Simulation summary

According to r²SCAN, a pair made of Si replacing Hf and an O vacancy in ZrHfO4 (Pc, monoclinic) (O position, neighbour shell 2 Hf + 1 Zr averaging 2.11 Å, spin moment 0 μB at q = +2, 1 μB at q = +1) (remark: one charge is never the lowest (negative U); from an extrapolated curve; such values missed their lab check) has a reorganization energy in charge state +1, from the optimized geometry of charge state +2 of 1.06 eV and a Huang–Rhys factor in charge state +1, starting from the geometry of charge state +2 of 34.